Task: estimate the r2SCAN+rVV10 result for tricarbonyl(1,3-cyclohexadiene)ruthenium adsorbed on a full inhibitor layer of trimethoxy(propyl)silane (bound by Si(nPr)(OMe)3 → SiC5H13O2* + CH3O*; 1.7 per nm²) on pristine TiN(100) (A = 1.78 nm² per cell) (remark: not checked against measurements).
Answer: molecular adsorption energy (negative if bound) -0.67 eV

Task: estimate the optB88-vdW//r2SCAN+rVV10 result for the reaction Ru(C5H5)* + H2 → RuH* + CpH on amorphous TiO2 with 4.1 OH per nm², carrying the product of O-H* + RuCp2 → O-Ru(C5H5)* + CpH (1.46 nm² cell) (remark: not checked against measurements; a higher saddle may lie on the way; includes a rearrangement of the surface; one patch of a glass that a learned potential made; the adsorbed and transition states count from slightly different forms of the surface; the reference surface relaxed to a lower form).
Answer: activation barrier (from the adsorbed state) 1.26 eV